Calculated properties

PBEsol predicts that NiBiO4 in I41md has a density of states within about 0.4 eV of the Fermi level of 0.361 states/eV per atom, a spin polarisation near the Fermi level of -32.35 % and a largest spin moment on one atom of 0.647 μB.

PBEsol gives an In(Sn) center in NiSnSb in R-3m (12.5% In) a density of states within about 0.4 eV of the Fermi level of 0.493 states/eV per atom.

SOGGA11 predicts that a V(Se)^0 center (site 2 of 3) in TaWSe3Te in Imm2 (24-atom cell) has a density of states within about 0.4 eV of the Fermi level of 0.439 states/eV per atom.

HSE06 gives a Sb(Rh) center in NbRh in P4/mmm (1 in 16) a density of states within about 0.4 eV of the Fermi level of 0.601 states/eV per atom.